Pd3Sn2Ge (P21/m) was studied in r2SCAN, where its free-carrier plasma energy without interband screening equals 4.77 eV, its smallest principal Drude plasma energy ħω_p equals 3.31 eV, its energy of the lowest plasmon mode equals 15.38 eV, its plasmonic quality factor −ε1/ε2 at 633 nm equals 0.34, its solar-weighted absorptance of an optically thick sample equals 34 % and its visible light transmission (VLT) through a 10 nm film equals 20 %. Within r2SCAN, rhombohedral Al3 Ge1 Sr2 (R-3m) is found to have a free-carrier plasma energy without interband screening of 4.44 eV, a smallest principal Drude plasma energy ħω_p of 4.05 eV, an energy of the lowest plasmon mode of 12.96 eV, a plasmonic quality factor −ε1/ε2 at 633 nm of 0.57, a solar-weighted absorptance of an optically thick sample of 36 % and a visible light transmission (VLT) through a 10 nm film of 25 %. hexagonal Al2 Hf1 Pd4 Zr1 (P-6m2) was studied in r2SCAN, where its free-carrier plasma energy without interband screening equals 4.55 eV, its smallest principal Drude plasma energy ħω_p equals 3.45 eV, its energy of the lowest plasmon mode equals 13.89 eV, its solar-weighted absorptance of an optically thick sample equals 48 %, its visible light transmission (VLT) through a 10 nm film equals 33 % and its hyperbolic bandwidth equals 0.00 eV. orthorhombic In1 O1 Y3 (Ama2) was studied in r2SCAN+rVV10, where its free-carrier plasma energy without interband screening equals 1.47 eV, its smallest principal Drude plasma energy ħω_p equals 0.99 eV, its energy of the lowest plasmon mode equals 12.54 eV, its plasmonic quality factor −ε1/ε2 at 633 nm equals 0.16, its solar-weighted absorptance of an optically thick sample equals 48 % and its visible light transmission (VLT) through a 10 nm film equals 36 %. tetragonal F1 N2 Ti2 (I4/mmm) was studied in r2SCAN, where its free-carrier plasma energy without interband screening equals 4.35 eV, its smallest principal Drude plasma energy ħω_p equals 2.70 eV, its energy of the lowest plasmon mode equals 12.16 eV, its solar-weighted absorptance of an optically thick sample equals 63 %, its visible light transmission (VLT) through a 10 nm film equals 73 % and its hyperbolic bandwidth equals 0.00 eV. orthorhombic Ag1 Pt1 Sn2 Sr2 (Pmc21) was studied in r2SCAN, where its free-carrier plasma energy without interband screening equals 3.27 eV, its smallest principal Drude plasma energy ħω_p equals 2.66 eV, its energy of the lowest plasmon mode equals 11.51 eV, its solar-weighted absorptance of an optically thick sample equals 48 %, its visible light transmission (VLT) through a 10 nm film equals 33 % and its hyperbolic bandwidth equals 0.00 eV. Within r2SCAN, tetragonal Ag8 Al4 Y1 (I4/mmm) is found to have a free-carrier plasma energy without interband screening of 4.75 eV, a smallest principal Drude plasma energy ħω_p of 4.62 eV, an energy of the lowest plasmon mode of 10.65 eV, a plasmonic quality factor −ε1/ε2 at 633 nm of 0.76, a solar-weighted absorptance of an optically thick sample of 33 % and a visible light transmission (VLT) through a 10 nm film of 31 %. Within r2SCAN, orthorhombic Hf1 Rh6 Y5 (Immm) is found to have a free-carrier plasma energy without interband screening of 4.58 eV, an energy of the lowest plasmon mode of 11.49 eV, a plasmonic quality factor −ε1/ε2 at 633 nm of 0.38, a solar-weighted absorptance of an optically thick sample of 42 %, a visible light transmission (VLT) through a 10 nm film of 44 % and a hyperbolic bandwidth of 0.00 eV. Within r2SCAN, orthorhombic In4 Ni1 Pt1 Sr2 (Amm2) is found to have a free-carrier plasma energy without interband screening of 3.89 eV, a smallest principal Drude plasma energy ħω_p of 3.28 eV, an energy of the lowest plasmon mode of 11.31 eV, a plasmonic quality factor −ε1/ε2 at 633 nm of 0.04, a solar-weighted absorptance of an optically thick sample of 41 % and a visible light transmission (VLT) through a 10 nm film of 28 %. Within r2SCAN, CaAg10Al2 (Fmmm) is found to have a free-carrier plasma energy without interband screening of 5.39 eV, a smallest principal Drude plasma energy ħω_p of 5.16 eV, an energy of the lowest plasmon mode of 7.49 eV, a plasmonic quality factor −ε1/ε2 at 633 nm of 1.6, a solar-weighted absorptance of an optically thick sample of 21 % and a visible light transmission (VLT) through a 10 nm film of 33 %. Within r2SCAN, monoclinic Ni5 P4 Ti3 (Pm) is found to have a free-carrier plasma energy without interband screening of 1.61 eV, a smallest principal Drude plasma energy ħω_p of 1.48 eV, an energy of the lowest plasmon mode of 21.03 eV, a solar-weighted absorptance of an optically thick sample of 47 %, a visible light transmission (VLT) through a 10 nm film of 24 % and a hyperbolic bandwidth of 0.00 eV. Within r2SCAN, monoclinic Au6 In2 Sn1 (C2/m) is found to have a free-carrier plasma energy without interband screening of 6.78 eV, a smallest principal Drude plasma energy ħω_p of 5.64 eV, an energy of the lowest plasmon mode of 10.20 eV, a plasmonic quality factor −ε1/ε2 at 633 nm of 0.63, a solar-weighted absorptance of an optically thick sample of 26 % and a visible light transmission (VLT) through a 10 nm film of 23 %. orthorhombic Nb2 Si6 Ta1 (C222) was studied in r2SCAN, where its free-carrier plasma energy without interband screening equals 3.50 eV, its smallest principal Drude plasma energy ħω_p equals 3.09 eV, its energy of the lowest plasmon mode equals 20.80 eV, its solar-weighted absorptance of an optically thick sample equals 50 %, its visible light transmission (VLT) through a 10 nm film equals 17 % and its hyperbolic bandwidth equals 0.00 eV. Within r2SCAN, monoclinic In2 Ru1 Y4 (C2/m) is found to have a free-carrier plasma energy without interband screening of 2.78 eV, a smallest principal Drude plasma energy ħω_p of 2.52 eV, an energy of the lowest plasmon mode of 12.19 eV, a plasmonic quality factor −ε1/ε2 at 633 nm of 0.10, a solar-weighted absorptance of an optically thick sample of 45 % and a visible light transmission (VLT) through a 10 nm film of 29 %. rhombohedral S3 Se3 Si1 Y8 (R-3m) was studied in r2SCAN, where its free-carrier plasma energy without interband screening equals 2.59 eV, its smallest principal Drude plasma energy ħω_p equals 2.13 eV, its energy of the lowest plasmon mode equals 16.74 eV, its plasmonic quality factor −ε1/ε2 at 633 nm equals 0.27, its solar-weighted absorptance of an optically thick sample equals 49 % and its visible light transmission (VLT) through a 10 nm film equals 56 %. orthorhombic Mo1 V5 W6 (Immm) was studied in r2SCAN, where its free-carrier plasma energy without interband screening equals 6.89 eV, its smallest principal Drude plasma energy ħω_p equals 6.69 eV, its energy of the lowest plasmon mode equals 16.33 eV, its solar-weighted absorptance of an optically thick sample equals 35 %, its visible light transmission (VLT) through a 10 nm film equals 18 % and its hyperbolic bandwidth equals 0.00 eV. Within r2SCAN, tetragonal Cu3 Ga1 Ge4 La2 (P-4m2) is found to have a free-carrier plasma energy without interband screening of 3.19 eV, a smallest principal Drude plasma energy ħω_p of 1.65 eV, an energy of the lowest plasmon mode of 14.49 eV, a solar-weighted absorptance of an optically thick sample of 41 %, a visible light transmission (VLT) through a 10 nm film of 20 % and a hyperbolic bandwidth of 0.00 eV. Within r2SCAN, TaWB2 (Pmc21) is found to have a free-carrier plasma energy without interband screening of 5.79 eV, a smallest principal Drude plasma energy ħω_p of 5.42 eV, a plasmonic quality factor −ε1/ε2 at 633 nm of 0.20, a solar-weighted absorptance of an optically thick sample of 37 %, a visible light transmission (VLT) through a 10 nm film of 28 % and a hyperbolic bandwidth of 0.00 eV. Within r2SCAN, monoclinic Cu1 Sc1 Zn3 (P21/m) is found to have a free-carrier plasma energy without interband screening of 4.61 eV, a smallest principal Drude plasma energy ħω_p of 3.65 eV, an energy of the lowest plasmon mode of 13.16 eV, a plasmonic quality factor −ε1/ε2 at 633 nm of 0.52, a solar-weighted absorptance of an optically thick sample of 37 % and a visible light transmission (VLT) through a 10 nm film of 32 %. rhombohedral Al4 Ga1 Zn2 (R-3m) was studied in r2SCAN, where its free-carrier plasma energy without interband screening equals 10.56 eV, its smallest principal Drude plasma energy ħω_p equals 10.39 eV, its energy of the lowest plasmon mode equals 14.87 eV, its plasmonic quality factor −ε1/ε2 at 633 nm equals 1.4, its solar-weighted absorptance of an optically thick sample equals 11 % and its visible light transmission (VLT) through a 10 nm film equals 7 %. Within r2SCAN, tetragonal Ni3 Pt1 (P4/mmm) is found to have a free-carrier plasma energy without interband screening of 6.96 eV, a smallest principal Drude plasma energy ħω_p of 6.34 eV, a plasmonic quality factor −ε1/ε2 at 633 nm of 0.80, a solar-weighted absorptance of an optically thick sample of 26 %, a visible light transmission (VLT) through a 10 nm film of 20 % and a hyperbolic bandwidth of 0.00 eV. Within r2SCAN, tetragonal Cd1 Pd2 Pr2 (P4/mbm) is found to have a free-carrier plasma energy without interband screening of 3.62 eV, an energy of the lowest plasmon mode of 10.61 eV, a plasmonic quality factor −ε1/ε2 at 633 nm of 0.19, a solar-weighted absorptance of an optically thick sample of 41 %, a visible light transmission (VLT) through a 10 nm film of 31 % and a hyperbolic bandwidth of 0.00 eV. tetragonal In4 Mg5 (I4/mmm) was studied in r2SCAN, where its free-carrier plasma energy without interband screening equals 7.58 eV, its smallest principal Drude plasma energy ħω_p equals 7.34 eV, its energy of the lowest plasmon mode equals 11.38 eV, its plasmonic quality factor −ε1/ε2 at 633 nm equals 1.9, its solar-weighted absorptance of an optically thick sample equals 13 % and its visible light transmission (VLT) through a 10 nm film equals 15 %. Within r2SCAN, tetragonal Ga3 Pd12 W1 (P4/mmm) is found to have a free-carrier plasma energy without interband screening of 2.67 eV, a smallest principal Drude plasma energy ħω_p of 1.70 eV, a plasmonic quality factor −ε1/ε2 at 633 nm of 0.17, a solar-weighted absorptance of an optically thick sample of 37 %, a visible light transmission (VLT) through a 10 nm film of 15 % and a hyperbolic bandwidth of 0.00 eV.